Calculated properties

individual Ni adatom at the Co(0001) B-step with triangular microfacets | transition-state theory on RPBE (remark: the same calculation in r2SCAN+rVV10 missed its lab check on barriers) | jump rate per path over the step edge to the lower terrace at 25 °C: 1300 s⁻¹ | jump rate per path over the step edge to the lower terrace at 100 °C: 92000 s⁻¹ | jump rate per path over the step edge to the lower terrace at 250 °C: 1.2e+07 s⁻¹ | jump rate per path over the step edge to the lower terrace at 400 °C: 1.8e+08 s⁻¹
amorphous In-Ga-O with In:Ga = 1:2, O atom (bonded to 1 In and 2 Ga; 2.33 Å from the defect) at interstitial H (charge -1; as H on metal; nearest metals Ga at 1.7 Å, In at 1.9 Å, In at 2.4 Å, Ga at 2.9 Å and Ga at 3.4 Å) | HSE06 on r2SCAN geometries (remark: such values missed their lab check; a learned potential made the glass; usually not the lowest form at this charge) | nuclear quadrupole coupling constant C_Q of ¹⁷O: 5.47 MHz
amorphous In-Ga-Zn-O (In:Ga:Zn = 1:4:1), Zn atom (neighbours O at 1.90, 1.94, 1.96 and 2.00 Å; nearest metal Ga at 2.88 Å), undefected host, quenched structure no. 6 | r2SCAN ΔSCF (remark: not checked against measurements; a learned potential made the glass) | Zn 2p core-level binding energy shift relative to the Zn average in the defect-free film: -0.08 eV
ordered Hf0.5Zr0.5O2 [Cmmm], point defect Pd_{Hf}, chemical potentials referenced to the elemental phases | HSE06 (remark: a hybrid suits this metal reservoir poorly; not checked against measurements) | formation energy with the Fermi level at midgap: 10.01 eV | q minimizing the formation energy E_f(q) at EF = Eg/2 above the VBM: -2 e | formation energy in the 0 charge state with the Fermi level at the valence band maximum: 10.64 eV | formation energy in the -1 charge state with the Fermi level at the valence band maximum: 12.89 eV | formation energy in the -2 charge state with the Fermi level at the valence band maximum: 15.37 eV | formation energy in the -3 charge state with the Fermi level at the valence band maximum: 19.29 eV
hexagonal wurtzite AlN(0001) slab between the Ti-terminated (111) surfaces of two TiN electrodes shorted together, 8 cation planes thick, rock-salt TiN strained to fit the film, abrupt single-domain model, with 2/3 N added for each outermost cation at its top interface, polarized toward the top interface, at the interface that the polarization points away from | r2SCAN+rVV10 (remark: not checked against measurements) | distance between the film's outermost cation plane and the first electrode plane: 2.62 Å | buckling of the interfacial electrode plane: 0.01 Å | σ_Bader (electrode half next to the interface): 5.30 e/nm² | average net Bader charge of the outermost N in the film: -2.27 e | z(outermost N) − z(outermost cations) in the film (z pointing outward): 0.59 Å
O vacancy with 2 neighboring O replaced by 2 N, near the a-SiO2/a-InGaZnO4 interface, 0.3 Å from interface 1 on the amorphous SiO2 side | HSE06 (remark: one site in one model; involves a charge at which two N have bonded as N2 or its anion; the defect moves or rebonds away from this site) | net spin magnetic moment in charge state +3: 1 Bohr magnetons | highest Hirshfeld atomic spin density, on N, q = +3: 0.56 Bohr magnetons
a free-standing (100) film of 6 cation layers cut from θ (C2/m) Al2O3, indexed on a 11.8 × 2.9 × 5.6 Å cell, 2×1 cell, with 1 × (O replaced by 2 Cl) on each face per 33 Å² cell | r2SCAN+rVV10 (remark: not checked against measurements) | effective coordination number (ECN) in cation layer 1 from the surface, top and bottom averaged: 4.2 | effective coordination number (ECN) in cation layer 2 from the surface, top and bottom averaged: 4.9 | effective coordination number (ECN) in cation layer 3 from the surface, top and bottom averaged: 4.9
the aqueous equilibrium [Sc(HSO4)(H2O)6]²⁺ ⇌ [Sc(SO4)(H2O)5]⁺ + H2O + H⁺, ligand, in any protonation state: sulfate | r2SCAN-D4/SMD//B3LYP-D4 with 12 explicit outer waters (remark: the same calculation in ωB97M-V/SMD missed its lab check; the method's mean absolute error on like measurements is 2.6 log units) | acidity constant pK_a at 25 °C: -4.9
gas-to-solid reaction forming one W(s) from WCl6(g) and 3/2 N2H4(g), with 3/2 N2(g) and 6 HCl(g) as by-products | RPBE//rev-vdW-DF2 (remark: this method missed its lab check, putting depositions too far uphill) | ΔEel for the reaction: 0.15 eV | ΔG_rxn (200 °C, each gas at 1 bar): -3.93 eV | ΔG_rxn (300 °C, each gas at 1 bar): -4.63 eV | ΔG_rxn (400 °C, each gas at 1 bar): -5.33 eV
diamond-cubic Ge [Fd-3m], S_{Ge}-As_{Ge} pair, at the measured lattice, charge +1, C3v symmetry, local vibrational mode: the only one, 2-fold degenerate | PBEsol | harmonic vibrational frequency (64-site supercell, single k-point): 286 cm⁻¹
non-crystalline Ga2O3, O atom (bonded to 3 Ga; 3.05 Å from the defect) at an O vacancy (charge +2; the missing O was bonded to 3 Ga; nearest metals Ga at 2.4 Å, Ga at 2.5 Å, Ga at 2.7 Å, Ga at 3.1 Å and Ga at 3.7 Å) | r2SCAN (remark: not checked against measurements; a learned potential made the glass; includes a lasting rearrangement of the glass; without the cell's charged background, about 0.2 eV higher per unit of positive charge; with the core hole its sign may differ) | initial-state O 1s core-level binding energy shift relative to the O average in the defect-free film: 0.12 eV | O 1s binding energy shift in the initial-state approximation, relative to the same atom without the defect: 0.17 eV
the gas-phase silylation MoI4 + SiHCl3 → Mo(SiCl3)I3 + HI | transition-state theory with Eckart tunneling on ωB97M-V//ωB97X-D3(BJ) (ωB97X-V for some structures) (remark: not checked against measurements) | log10 P_rxn (per collision, T = 100 °C, high-pressure limit): -23.7 | log10 P_rxn (per collision, T = 200 °C, high-pressure limit): -19.7 | log10 P_rxn (per collision, T = 300 °C, high-pressure limit): -17.1 | log10 P_rxn (per collision, T = 400 °C, high-pressure limit): -15.3